Calculated properties

[GGA-PBEsol] Pt2NiCu3 [C2/m]: mean density of states in a window of roughly ±0.2 eV centred on EF = 0.601 states/eV per atom, Hill shear modulus = 80.81 GPa, Young's modulus (Voigt–Reuss–Hill average) = 215.9 GPa, Hill-averaged Poisson ratio = 0.336, speed of sound (longitudinal, polycrystalline) = 4.816 km s⁻¹, isotropic aggregate VS = 2.393 km s⁻¹
[r2SCAN+SOC] (101)-oriented Nb5Ir4Pd surface [P4/mmm], 5.6 Å thick: mean density of states in a window of roughly ±0.2 eV centred on EF = 1.103 states/eV per atom
[GGA-PBEsol] Nb5W2 [I4/mmm], (100) surface, 6.4 Å film: mean density of states in a window of roughly ±0.2 eV centred on EF = 1.185 states/eV per atom
[GGA-PBEsol] (110)-oriented Hf3Mn2Ag surface [P4/mmm], 4.4 Å thick: mean density of states in a window of roughly ±0.2 eV centred on EF = 1.177 states/eV per atom, spin polarisation near the Fermi level = -32.82 %, highest spin moment of any atom = 1.695 μB
[GGA-PBEsol] (10-10)-oriented Cr2Al surface [P-3m1], 3.5 Å thick: mean density of states in a window of roughly ±0.2 eV centred on EF = 0.880 states/eV per atom
[r2SCAN+D3(BJ)] AgGeSeS2 [C2/m], sheet, 1 layer: mean density of states in a window of roughly ±0.2 eV centred on EF = 0.586 states/eV per atom
[mBEEF] (100)-oriented TiRh2Al surface [I4/mmm], 6.2 Å thick: mean density of states in a window of roughly ±0.2 eV centred on EF = 0.891 states/eV per atom
[HISS] FePt4 [I4/m] (remark: doubtful: the cells may be in different spin or electronic states, so their differences needn't come from the stated change): mean density of states in a window of roughly ±0.2 eV centred on EF = 0.393 states/eV per atom, spin polarisation near the Fermi level = -29.10 %, highest spin moment of any atom = 3.590 μB